Computed values

With AMSET without the carriers' screening of phonons (r2SCAN's bands fitted to HSE06's, with spin-orbit coupling), we obtain for tetragonal BeCdSi₂P₄ (space group I4̄) a share of polar phonons in the pure crystal's scattering of electrons at 600 K of 89 %, a ratio of the best axis's peak power factor with electrons at 600 K by AMSET to the worst axis's at that doping of 1.1, a peak power factor with electrons at 600 K by AMSET along the best axis of 45.0 μW/(cm K²), a conductivity with 10¹⁹ electrons per cm³ at 600 K by AMSET of 109 S/cm and a mobility with 10¹⁹ electrons per cm³ at 600 K by AMSET of 68 cm²/(V s). Calculations on orthorhombic Cd₃Zn₂TeSe₄ (space group Imm2) with AMSET without the carriers' screening of phonons (r2SCAN's bands fitted to HSE06's, with spin-orbit coupling) yield a share of polar phonons in the pure crystal's scattering of electrons at 600 K of 97 %, a ratio of the best axis's peak power factor with electrons at 600 K by AMSET to the worst axis's at that doping of 1.1, a peak power factor with electrons at 600 K by AMSET along the best axis of 4.4 μW/(cm K²), a conductivity with 10¹⁹ electrons per cm³ at 600 K by AMSET of 209 S/cm and a mobility with 10¹⁹ electrons per cm³ at 600 K by AMSET of 130 cm²/(V s). Calculations on Li3As (space group P63/mmc) with AMSET without the carriers' screening of phonons (r2SCAN's bands fitted to HSE06's, with spin-orbit coupling) yield a share of polar phonons in the pure crystal's scattering of electrons at 600 K of 98 %, a ratio of the best axis's peak power factor with electrons at 600 K by AMSET to the worst axis's at that doping of 1.5, a peak power factor with electrons at 600 K by AMSET along the best axis of 11.2 μW/(cm K²), a conductivity with 10¹⁹ electrons per cm³ at 600 K by AMSET of 76 S/cm and a mobility with 10¹⁹ electrons per cm³ at 600 K by AMSET of 48 cm²/(V s). Calculations on BeZnSi2P4 (space group I-4) with AMSET without the carriers' screening of phonons (r2SCAN's bands fitted to HSE06's, with spin-orbit coupling) yield a share of polar phonons in the pure crystal's scattering of electrons at 600 K of 86 %, a ratio of the best axis's peak power factor with electrons at 600 K by AMSET to the worst axis's at that doping of 1.2, a peak power factor with electrons at 600 K by AMSET along the best axis of 63.1 μW/(cm K²), a conductivity with 10¹⁹ electrons per cm³ at 600 K by AMSET of 166 S/cm and a mobility with 10¹⁹ electrons per cm³ at 600 K by AMSET of 103 cm²/(V s). Calculations on monoclinic AuGaTeS (space group Cc) with AMSET without the carriers' screening of phonons (r2SCAN's bands fitted to HSE06's, with spin-orbit coupling) yield a share of polar phonons in the pure crystal's scattering of electrons at 600 K of 92 %, a ratio of the best axis's peak power factor with electrons at 600 K by AMSET to the worst axis's at that doping of 1.4, a peak power factor with electrons at 600 K by AMSET along the best axis of 21.5 μW/(cm K²), a conductivity with 10¹⁹ electrons per cm³ at 600 K by AMSET of 83 S/cm and a mobility with 10¹⁹ electrons per cm³ at 600 K by AMSET of 52 cm²/(V s). With AMSET without the carriers' screening of phonons (r2SCAN's bands fitted to HSE06's, with spin-orbit coupling), we obtain for monoclinic AgZnGaS₃ (space group Cm) a share of polar phonons in the pure crystal's scattering of electrons at 600 K of 95 %, a ratio of the best axis's peak power factor with electrons at 600 K by AMSET to the worst axis's at that doping of 1.6, a peak power factor with electrons at 600 K by AMSET along the best axis of 4.9 μW/(cm K²), a conductivity with 10¹⁹ electrons per cm³ at 600 K by AMSET of 100 S/cm and a mobility with 10¹⁹ electrons per cm³ at 600 K by AMSET of 63 cm²/(V s). Calculations on tetragonal MgHgCd₂Se₄ (space group I4̄2m) with AMSET without the carriers' screening of phonons (r2SCAN's bands fitted to HSE06's, with spin-orbit coupling) yield a share of polar phonons in the pure crystal's scattering of electrons at 600 K of 97 %, a ratio of the best axis's peak power factor with electrons at 600 K by AMSET to the worst axis's at that doping of 1.1, a peak power factor with electrons at 600 K by AMSET along the best axis of 3.2 μW/(cm K²), a conductivity with 10¹⁹ electrons per cm³ at 600 K by AMSET of 129 S/cm and a mobility with 10¹⁹ electrons per cm³ at 600 K by AMSET of 81 cm²/(V s). With AMSET without the carriers' screening of phonons (r2SCAN's bands fitted to HSE06's, with spin-orbit coupling), we obtain for hexagonal ScAlCO (space group P6₃mc) a share of polar phonons in the pure crystal's scattering of electrons at 600 K of 95 %, a ratio of the best axis's peak power factor with electrons at 600 K by AMSET to the worst axis's at that doping of 30.2, a peak power factor with electrons at 600 K by AMSET along the best axis of 28.7 μW/(cm K²), a conductivity with 10¹⁹ electrons per cm³ at 600 K by AMSET of 30 S/cm and a mobility with 10¹⁹ electrons per cm³ at 600 K by AMSET of 19 cm²/(V s).